formula; space group; case; functional; remark; result
monoclinic hafnium oxide; P21/c; arsenic-for-oxygen substitution (AsO), 4e site, 3 Hf + 1 O neighbors, mean distance 2.19 Å; r²SCAN with HSE06 band edges; "an unsure finite-size correction; the host's gap may be too narrow; this method missed its lab check"; "(7+/5+) charge transition level above the VBM 0.90 eV; (7+/5+) charge transition level below the CBM 4.78 eV"
beta-silicon nitride; -; aluminum–magnesium complex (AlSi–MgSi), most stable geometry for each charge state; HSEsol; "the pair may not be bound; not checked against measurements"; "(1-/2-) charge transition level above the VBM 1.56 eV; pressure derivative of the (-1/-2) level position above the valence-band maximum 24 meV/GPa; ∂(E_CBM − ε(-1/-2))/∂P -11 meV/GPa"
HfZrO4; Pc; vacancy of O next to a vacancy of O, on the O site with 2 Hf + 1 Zr neighbours at a mean 2.11 Å and the O site with 2 Hf + 2 Zr neighbours at a mean 2.19 Å, net spin 0 μB at charge +2 and 1 μB at charge +1; HSE06; -; "(2+/1+) charge transition level above the VBM 3.85 eV; (2+/1+) charge transition level below the CBM 1.77 eV"
zircon-type hafnium silicate; -; titanium–hydrogen complex (Ti_Hf–H_i), most stable geometry for each charge state; r2SCAN; not checked against measurements; "(1+/0) charge transition level above the VBM 2.93 eV; pressure derivative of the (+1/0) level position above the valence-band maximum 26 meV/GPa; ∂(E_CBM − ε(+1/0))/∂P -2 meV/GPa"
rutile tin dioxide; -; cadmium-for-tin substitution (CdSn), μ_tot(q = -1) = 1 μB, μ_tot(q = -2) = 0 μB; r2SCAN; this method missed its lab check; "(1-/2-) charge transition level above the VBM 0.83 eV; (1-/2-) charge transition level below the CBM 0.95 eV"
α-gallium oxide; -; palladium interstitial (Pd_i); G0W0 from r²SCAN + r²SCAN relaxation energies; "a lower state may be missing; less sure for a partly filled d or f shell; a charge may not be stable; the host's gap may be too narrow; not converged with the cell's size; not checked against measurements"; (1+/0) charge transition level above the VBM 3.79 eV
rutile titanium dioxide; P42/mnm; gold-for-titanium substitution (AuTi), μ_tot(q = +1) = 0 μB, μ_tot(q = 0) = 1 μB; HSE06; "one charge is never the lowest (negative U); depends on the cell's size; a lower state was found"; "(1+/0) charge transition level above the VBM 1.76 eV; (1+/0) charge transition level below the CBM 1.66 eV"
BiSbTe3; P2/m; tantalum interstitial (Ta_i), alloy with ordered site occupancies; DD-RSH-CAM; "an unsure finite-size correction; a lower state may be missing; spin-orbit coupling matters here, and is left out; less sure for a partly filled d or f shell; a charge may not be stable; this method missed its lab check"; "(5+/3+) charge transition level above the VBM 0.02 eV; (5+/3+) charge transition level below the CBM 0.45 eV; (3+/2+) charge transition level above the VBM 0.26 eV; (3+/2+) charge transition level below the CBM 0.21 eV; (2+/1+) charge transition level above the VBM 0.30 eV; (2+/1+) charge transition level below the CBM 0.18 eV"
InAl3As4; P-43m; Au on Al's site, an ordered alloy; HSE06; "spin-orbit coupling matters here, and is left out; less sure for a partly filled d or f shell; a lower state may be missing"; "(1+/0) charge transition level above the VBM 0.28 eV; (1+/0) charge transition level below the CBM 1.87 eV; (0/1-) charge transition level above the VBM 0.68 eV; (0/1-) charge transition level below the CBM 1.47 eV"
hexagonal lanthanum oxide; -; hafnium-for-lanthanum substitution (HfLa), total spin moment of 1 μB in the 0 charge state and 0 μB in the -1 charge state, with a metastable structure in the 0 charge state; HISS; "one charge is never the lowest (negative U); this method missed its lab check"; "(0/1-) charge transition level above the VBM 5.50 eV; (0/1-) charge transition level below the CBM 0.40 eV"
InAlP2; P-4m2; fluorine-for-phosphorus substitution (FP); DD-RSH-CAM; a charge may not be stable; "(0/2-) charge transition level above the VBM 2.21 eV; (0/2-) charge transition level below the CBM 0.17 eV"
zinc-blende ZnS; F-43m; bismuth-for-sulfur substitution (BiS); DD-RSH-CAM; "spin-orbit coupling matters here, and is left out; this method missed its lab check"; "(0/1-) charge transition level above the VBM 2.25 eV; (0/1-) charge transition level below the CBM 1.85 eV"
bixbyite indium oxide; -; indium–oxygen divacancy (VIn–VO), In site in a shell of 6 O, mean radius 2.19 Å, charge states 0 and -1 with net moments of 1 μB and 0 μB respectively; HISS; "one charge is never the lowest (negative U); this method missed its lab check"; "(0/1-) charge transition level above the VBM 1.94 eV; (0/1-) charge transition level below the CBM 1.61 eV"
sapphire (alumina); -; tantalum-for-aluminum substitution (TaAl), μ_tot(q = +1) = 1 μB, μ_tot(q = 0) = 2 μB; HISS; this method missed its lab check; "(1+/0) charge transition level above the VBM 6.14 eV; (1+/0) charge transition level below the CBM 3.31 eV"
zircon (ZrSiO4); -; antimony-for-silicon substitution (SbSi); HSE06; "the host's gap may be too narrow; this method missed its lab check"; "(1+/1-) charge transition level above the VBM 3.86 eV; (1+/1-) charge transition level below the CBM 2.59 eV"
low quartz (silica); -; carbon–lithium complex (C_O–Li_i), μ_tot(q = 0) = 1 μB, μ_tot(q = -1) = 0 μB; DD-r²SCAN; -; "(0/1-) charge transition level above the VBM 6.21 eV; (0/1-) charge transition level below the CBM 4.37 eV"
YAl3N4; Cm; palladium-for-yttrium substitution (PdY), alloy with ordered site occupancies; HSE06; "less sure for a partly filled d or f shell; a charge may not be stable; the host's gap may be too narrow"; "(2-/3-) charge transition level above the VBM 3.67 eV; (2-/3-) charge transition level below the CBM 0.06 eV"
MgZn7Se8; F-43m; phosphorus interstitial (P_i), alloy with ordered site occupancies; DD-RSH-CAM; "a lower state may be missing; the guest may have taken a host atom's site; this method missed its lab check"; "(3+/1+) charge transition level above the VBM 0.66 eV; (3+/1+) charge transition level below the CBM 2.54 eV"
Si2CN4; Aea2; interstitial Ar; r²SCAN with HSE06 band edges; "the carriers may be the host's own; a lower state may be missing; a charge may not be stable; an unsure finite-size correction; the host's gap may be too narrow"; "(2-/4-) charge transition level above the VBM 5.49 eV; (2-/4-) charge transition level below the CBM 0.28 eV"
C on Sb's site in free-standing monolayer antimonene (buckled honeycomb); -; -; dielectric-dependent range-separated hybrid r²SCAN; "a charge is only barely stable; such values missed their lab check"; "(1+/0) charge transition level above the VBM 0.13 eV; (1+/0) charge transition level below the CBM 2.39 eV; position of the +1/0 defect transition level relative to E_vac -5.50 eV"
wurtzite beryllium oxide; -; iron interstitial (Fe_i); r²SCAN with HSE06 band edges; "a lower state may be missing; less sure for a partly filled d or f shell; an unsure finite-size correction; the host's gap may be too narrow; the guest may have taken a host atom's site"; "(3+/2+) charge transition level above the VBM 1.92 eV; (3+/2+) charge transition level below the CBM 7.65 eV"
zinc-blende boron arsenide; -; vanadium-for-boron substitution, most stable geometry for each charge state; r2SCAN; not checked against measurements; "(0/1-) charge transition level above the VBM 1.30 eV; pressure derivative of the (0/-1) level position above the valence-band maximum -38 meV/GPa; ∂(E_CBM − ε(0/-1))/∂P 31 meV/GPa"
V atom occupying the Sn lattice site in an unsupported 1T-SnS2 monolayer; -; -; r²SCAN+rVV10; such values missed their lab check; "(0/1-) charge transition level above the VBM 1.10 eV; (0/1-) charge transition level below the CBM 0.86 eV; position of the 0/-1 defect transition level relative to E_vac -6.02 eV; (1-/2-) charge transition level above the VBM 2.61 eV; (1-/2-) charge transition level below the CBM -0.66 eV; position of the -1/-2 defect transition level relative to E_vac -4.50 eV"
F on S's site in free-standing monolayer SnS (puckered); -; -; HSE06; "one charge is never the lowest in HSE06 (negative U); such values missed their lab check"; "(1+/0) charge transition level above the VBM 1.69 eV; (1+/0) charge transition level below the CBM 0.55 eV; position of the +1/0 defect transition level relative to E_vac -3.53 eV; (0/1-) charge transition level above the VBM 1.47 eV; (0/1-) charge transition level below the CBM 0.76 eV; position of the 0/-1 defect transition level relative to E_vac -3.74 eV"
rhombohedral lanthanum aluminate; -; ruthenium interstitial (Ru_i); r²SCAN with HSE06 band edges; "a lower state may be missing; less sure for a partly filled d or f shell; r2SCAN misplaces the host's 4f levels; an unsure finite-size correction; the carriers may be the host's own; a charge may not be stable; the host's gap may be too narrow"; "(5+/4+) charge transition level above the VBM 0.32 eV; (5+/4+) charge transition level below the CBM 5.00 eV"
Ga3AlP4; P-43m; gold-for-aluminum substitution (AuAl), alloy with ordered site occupancies; r²SCAN with HSE06 band edges; "spin-orbit coupling matters here, and is left out; less sure for a partly filled d or f shell"; "(1+/0) charge transition level above the VBM 0.31 eV; (1+/0) charge transition level below the CBM 1.98 eV; (0/1-) charge transition level above the VBM 0.86 eV; (0/1-) charge transition level below the CBM 1.42 eV; (1-/2-) charge transition level above the VBM 1.23 eV; (1-/2-) charge transition level below the CBM 1.06 eV"
Sr interstitial in amorphous SiBCN with an H content of 8%; -; ensemble mean over amorphous models, lowest-energy site in each; r2SCAN; "not checked against measurements; the glass is a bond-switching model; the guest binds to a flaw of the glass in some cells; a charge between them is left out, as it didn't stay on the guest"; (2+/0) charge transition level above the VBM 0.64 eV
silicon; -; germanium–nitrogen complex (Ge_Si–N_i), μ_tot(q = +1) = 0 μB, μ_tot(q = 0) = 1 μB; HISS; this method missed its lab check; "(1+/0) charge transition level above the VBM 0.68 eV; (1+/0) charge transition level below the CBM 0.74 eV"
calcium fluoride; Fm-3m; rhenium-for-calcium substitution (ReCa); DD-RSH-CAM; "spin-orbit coupling matters here, and is left out; less sure for a partly filled d or f shell; a charge may not be stable; the host's gap may be too wide"; "(0/1-) charge transition level above the VBM 10.44 eV; (0/1-) charge transition level below the CBM 2.91 eV; (1-/2-) charge transition level above the VBM 10.53 eV; (1-/2-) charge transition level below the CBM 2.81 eV"
an adatom of Ni on free-standing monolayer MoS2 (2H) under 2% biaxial compression; -; -; dielectric-dependent range-separated hybrid r²SCAN; "a charge is only barely stable; such values missed their lab check"; "(0/1-) charge transition level above the VBM 2.89 eV; (0/1-) charge transition level below the CBM 0.12 eV; position of the 0/-1 defect transition level relative to E_vac -3.69 eV"
4H-silicon carbide; -; defect pair of a chlorine-for-carbon substitution and a vanadium-for-silicon substitution, most stable geometry for each charge state; HSE06; "the spin is unsure; not checked against measurements"; "(2+/1+) charge transition level above the VBM 2.18 eV; pressure derivative of the (+2/+1) level position above the valence-band maximum 9 meV/GPa; ∂(E_CBM − ε(+2/+1))/∂P -6 meV/GPa"
gallium antimonide; -; gallium vacancy defect (VGa), most stable geometry for each charge state; HSE06; not checked against measurements; "(2-/3-) charge transition level above the VBM 0.41 eV; pressure derivative of the (-2/-3) level position above the valence-band maximum 10 meV/GPa; ∂(E_CBM − ε(-2/-3))/∂P 143 meV/GPa"